amorphous In-Ga-Zn-O (In:Ga:Zn = 3:1:1), O atom (bonded to 1 In, 1 Ga and 2 Zn; 2.92 Å from the defect) at an O vacancy holding two H (charge +2; as one H on metal and a hydroxyl; the missing O was bonded to 3 In; nearest metals In at 1.8 Å, In at 2.5 Å, In at 2.7 Å, Zn at 3.3 Å and In at 3.5 Å)
functional: r²SCAN
remark: not checked against measurements; a learned potential made the glass; without the cell's charged background, about 0.2 eV higher per unit of positive charge; with the core hole its sign may differ
initial-state O 1s binding-energy shift (relative to its element's mean in the defect-free film): -0.29 eV
initial-state O 1s binding-energy shift (relative to the same atom without the defect): -0.07 eV

aqueous conversion of [CaCl(H2O)6]⁺ (pentagonal bipyramidal, singlet) to [CaCl(H2O)5]⁺ (octahedral, singlet), liquid water as the balancing species
functional: ωB97M-V/SMD//B3LYP-D4 with no outer waters
remark: not checked against measurements
standard Gibbs energy change at 25 °C: -3.5 kJ/mol

4H-silicon carbide (P63mc), C-F pair (C_Si–F_C), 4H polytype, charge +3, on the Si site with 4 C at 1.88 to 1.89 Å and the C site with 4 Si at 1.88 to 1.90 Å, atom: F with 3 Si at 1.93 to 2.30 Å, part of the defect
functional: r²SCAN
Bader charge of F (ground state): -0.92 e

polar o-phase (Pca21) HfO2 (110) film with 3 layers of metal ions and vacuum on both sides, polar axis along c, clean surfaces
functional: r²SCAN+rVV10
remark: not checked against measurements; it may have no barrier to the lower form; only metastable
spacing between cation layers 1 and 2 (counted from the surface, mean of both faces): 1.691 Å

cleavage of the B–N bond by aqueous HF2⁻ in the B(OH)2-NHSiH3 cluster model of SiBN, 3 additional explicit H₂O, etchant at 1 mol L⁻¹, alternative pathway (associative) rather than the lowest found
functional: r²SCAN-D4/SMD//B3LYP-D4
remark: this method missed its lab check
Gibbs energy barrier at 25 °C (largest rise from the reactants or any minimum reached first): 74.8 kJ/mol

the reaction Co(acac)* → Co* + acac* on Si-terminated CoSi2(111), acac: acetylacetonate
functional: harmonic transition-state theory on optB88-vdW//rev-vdW-DF2
remark: the same calculation in rev-vdW-DF2 missed its lab check on barriers; the barrier may be too low, as DFT didn't follow the whole path
log10 of the forward rate constant in s⁻¹ (200 °C): 8.8
log10 of the forward rate constant in s⁻¹ (300 °C): 9.7
log10 of the forward rate constant in s⁻¹ (400 °C): 10.4
log10 of the backward rate constant in s⁻¹ (300 °C, per site at unit coverages): 7.3

IrO(CH2CHCHCH2)/Ir(211)
functional: optB88-vdW//rev-vdW-DF2
remark: the same calculation in rev-vdW-DF2 missed its lab check
formation energy (against Ir(s), CH4(g), H2O(g) and H2(g)): 2.37 eV

amorphous In-Ga-Zn oxide (In:Ga:Zn = 1:3:2), O atom (bonded to 3 Ga at 1.85 to 1.94 Å), defect-free, quenched sample 1
functional: LAK on r²SCAN geometries
remark: such values missed their lab check; a learned potential made the glass
quadrupole coupling C_Q of ¹⁷O: 4.90 MHz

an O vacancy near the interface of amorphous Al2O3 on amorphous In3GaZn2O8, 3.2 Å into the amorphous Al2O3 from interface 1, at a site bonded to 3 Al, Fermi level at the VBM of amorphous In3GaZn2O8, against O2 molecules
functional: r²SCAN
remark: one site in one model; not checked against measurements
formation energy (charge +1): 3.96 eV
formation energy (charge 0): 5.87 eV

densified a-SiO2, one HF molecule
functional: transition-state theory on rev-vdW-DF2 on r²SCAN+rVV10 geometries
remark: not checked against measurements; the glass is a bond-switching model; may hold only below about 10^4 Pa; uncertain by an order of magnitude or more; a real film may be far more permeable; in some cells a lower path may be missing
log10 of the permeability in mol/(m s Pa) (dilute gas, 25 °C, median over 5 cells): -28.9

Ru(0001) with one hcp-bound O atom per four top-layer Ru atoms (2×2 periodicity), O atom (bonded to C and Si; one of 2 alike) of intact adsorbed Si(OEt)4, adsorbate coverage of 0.99 per nm²
functional: RPBE ΔSCF on r²SCAN+rVV10 geometries
remark: its lab check passed, but had no case like this; the hole is probably overscreened in this small cell
core-level O 1s binding energy (from the Fermi level, calibrated to one measured line): 532.56 eV

organosilicate glass (SiCOH) with one methyl group to three Si (modelled as Si30C10O55H30), reaction Si-O + HCl → Si-Cl + H-O of one molecule with one Si-O bond, at one 1.62 Å bond picked as typical, with the attacked Si bonded to 4 O, and the leaving O to 2 Si at an angle of 137° to the bond
functional: r²SCAN+rVV10
remark: not checked against measurements; the glass is a bond-switching model
energy of the molecule beside the bond before it reacts (relative to the free gas and the empty glass): -0.18 eV

amorphous In-Ga-Zn-O (In:Ga:Zn = 1:1:2), O atom (bonded to 2 In and 2 Zn; 2.96 Å from the defect) at an O vacancy holding one H (charge +1; as H on metal; the missing O was bonded to 2 In and 2 Zn; nearest metals Zn at 1.8 Å, In at 2.1 Å, In at 2.3 Å, Zn at 2.5 Å and In at 3.1 Å)
functional: HSE06 on r²SCAN geometries
remark: such values missed their lab check; a learned potential made the glass
quadrupole coupling C_Q of ¹⁷O: -4.12 MHz

Mo/Si-terminated A15 Mo3Si(100) with a flat, clean surface, 95 Å² surface supercell
functional: LAK + Boltzmann transport
remark: the same calculation in r2SCAN missed its lab check on pure metals
diffuseness 1 - p of electron scattering (share of drift momentum lost, 0 if specular): 0.100
added resistivity times thickness per surface of a thick film (averaged over current directions): 2.01 μΩ cm nm
added resistivity times thickness per surface of a thick film (current along the less resistive of two perpendicular surface axes): 1.73 μΩ cm nm
added resistivity times thickness per surface of a thick film (current along the more resistive of two perpendicular surface axes): 2.29 μΩ cm nm
diffuseness 1 - p of electron scattering (share of drift momentum lost, 0 if specular) (before relaxation): 0.119
added resistivity times thickness per surface of a thick film (if it were fully diffuse): 20.15 μΩ cm nm

first intermediate in the aqueous cleavage of the Zr-O bond of Zr(OH)3-OZr(OH)3 (a cluster model of ZrO2) by HF2⁻ with NH4⁺, 3 further explicit waters, etchant at 1 mol/L, its parts already together, a path on which the metal first binds the new group; at this point: with the bond whole and a new group other than water on the metal
functional: B3LYP-D4/C-PCM
Zr-O distance (bond to the leaving group): 1.995 Å
Zr-F distance (new bond): 2.049 Å
angle between the new bond and the bond to the leaving group: 93 degrees

N_O defect in a-In-Ga-Zn-O with a cation ratio of In:Ga:Zn = 5:1:6, nearest neighbors of the original O atom: Zn (1.97 Å), In (2.05 Å), In (2.12 Å), Zn (2.33 Å)
functional: HSE
remark: a learned potential made the glass; not checked against measurements, and a related check on crystals missed; a single hole may be bound too weakly; one site in one model
effective correlation energy U: -0.08 eV